perovskite-phase SrZrO$_{3}$ with 1 scandium and 1 niobium co-substituted for zirconium in every 8 formula units, lowest in energy of the arrangements tried, relaxed to σ$_{ij}$ = 0, P-1 space group by r2SCAN+rVV10 (remark: not checked against measurements) => mean bond length of Sr 2.678 Å, shortest bond of Sr 2.496 Å, effective coordination number of Sr 8, largest displacement of Sr from its ideal site 0.21 Å, mean bond length of Zr 2.093 Å, shortest bond of Zr 2.069 Å
perovskite SrTiO3 with 1 Ca for Sr and 1 Hf for Ti in 8 formula units, one quasi-random cell, stress-free, space group P1 by r2SCAN+rVV10 (remark: not checked against measurements) => mean bond length of Sr 2.713 Å, shortest bond of Sr 2.519 Å, effective coordination number of Sr 10.6, largest displacement of Sr from its ideal site 0.11 Å, mean bond length of Ca 2.612 Å, shortest bond of Ca 2.411 Å